SF⁺ + F + 2e⁻ channel in electron ionization of gaseous SF2 by B2GP-PLYP-D3(BJ)//ωB97X-D3(BJ) (remark: not checked against measurements) => 0 K thermochemical limit for the reaction 13.76 eV
gas-phase dissociative ionization e⁻ + W(iPr)Cl5 → W(iPr)Cl4 + Cl⁺ + 2 e⁻ by B2GP-PLYP-D3(BJ)//ωB97X-D3(BJ) (remark: not checked against measurements) => 0 K thermochemical limit for the reaction 15.00 eV
gas-phase dissociative electron attachment e⁻ + GeH2MeCl → GeHMeCl⁻ + H by PBE0-D3(BJ)//ωB97X-D3(BJ) (remark: not checked against measurements) => 0 K thermochemical limit for the reaction 1.35 eV
gas-phase dissociative ionization e⁻ + SnF4(NHMe2) → SnF3(NHMe2)⁺ + F + 2 e⁻ by B2GP-PLYP-D3(BJ)//ωB97X-D3(BJ) (remark: not checked against measurements) => 0 K thermochemical limit for the reaction 12.10 eV
dissociative electron capture by gaseous PbO2 to give PbO⁻ and atomic oxygen by r²SCAN-D4//ωB97X-D3(BJ) (remark: not checked against measurements) => 0 K thermochemical limit for the reaction 0.99 eV
the gas-phase ion-pair formation e⁻ + WOCl3 → WOCl2⁺ + Cl⁻ + e⁻ by r²SCAN-D4//ωB97X-D3(BJ) (remark: not checked against measurements) => 0 K thermochemical limit for the reaction 8.89 eV
gas-phase ion-pair formation e⁻ + ZrF2(NMe2) → ZrF(NMe2)⁺ + F⁻ + e⁻ by B2GP-PLYP-D3(BJ)//ωB97X-D3(BJ) (remark: not checked against measurements) => 0 K thermochemical limit for the reaction 9.70 eV
gas-phase DEA channel ZnCl(NiPr2) + e⁻ → ZnCl + NiPr2⁻ by B2GP-PLYP-D3(BJ)//ωB97X-D3(BJ) (remark: not checked against measurements) => 0 K thermochemical limit for the reaction 2.33 eV
gas-phase ion-pair formation e⁻ + BH2(NMe2) → BH(NMe2)⁺ + H⁻ + e⁻ by PBE0-D3(BJ)//ωB97X-D3(BJ) (remark: not checked against measurements) => 0 K thermochemical limit for the reaction 10.25 eV
the gas-phase ion-pair formation e⁻ + IrCp(py) → IrCp⁻ + pyridine⁺ + e⁻, py: pyridine by PBE0-D3(BJ)//ωB97X-D3(BJ) (remark: not checked against measurements) => 0 K thermochemical limit for the reaction 11.45 eV
the gas-phase ion-pair formation e⁻ + ZnH(OMe) → Zn(OMe)⁺ + H⁻ + e⁻ by r²SCAN-D4//ωB97X-D3(BJ) (remark: not checked against measurements) => 0 K thermochemical limit for the reaction 11.18 eV
gas-phase DEA process e⁻ + Pd(O2CH) → Pd + O2CH⁻ by PBE0-D3(BJ)//ωB97X-D3(BJ) (remark: not checked against measurements) => 0 K thermochemical limit for the reaction -0.43 eV